Computed values

r2SCAN run on Ni at the Σ9 (111)/(-1-15)[1-10] asymmetric tilt grain boundary in fcc Cu, one solute atom per 1.00 nm² (remark: not checked against measurements) finished: free-surface segregation energy, ΔE_seg^FS, relative to substitutional solute in bulk Cu, for the lowest-energy site on either fracture surface (negative = segregation favored) = 0.00 eV
r2SCAN run on Ca segregant at the coincidence interface between Cu(111) and β-Si3N4(0001), one solute atom per 0.50 nm², matched at 9:1 surface cells, rotated by 0°, Si3N4 strained by -0.3% and -0.3% (remark: not checked against measurements; an idealized interface, with no sites tried inside the Si3N4; the conductor would break within itself first; the fracture surfaces are metastable; includes a transfer of charge that parted faces wouldn't have) finished: solute free-surface segregation energy, Si3N4 fracture surface vs bulk Cu substitutional site (negative if favourable) = -4.44 eV
r2SCAN run on Ga at the Cu(111)‖3C-SiC(111) coincidence interface, SiC being Si-terminated, one solute atom per 0.72 nm², matched at 13:9 surface cells, rotated by 13.9°, SiC strained by -1.4% and -1.4% (remark: not checked against measurements; an idealized interface, with no sites tried inside the SiC; the conductor would break within itself first) finished: surface segregation energy, substitutional solute in bulk Cu to the Cu fracture surface, negative if bound = -0.48 eV
r²SCAN+rVV10 run on Cl at the coincidence interface of Cu(111) with two sheets of 2H-MoS2, one solute atom per 1.04 nm², matched at 19:12 surface cells, rotated by 6.6°, MoS2 strained by -0.2% and -0.2% (remark: not checked against measurements; an idealized interface, with no sites tried inside the MoS2; includes a transfer of charge that parted faces wouldn't have) finished: solute free-surface segregation energy, MoS2 fracture surface vs bulk Cu substitutional site (negative if favourable) = -1.11 eV